compound & space group & method & calculated minimum vertical gap between the valence and conduction bands [eV] \\
\hline
PbHfO4 & P2/c & r2SCAN & 2.24 \\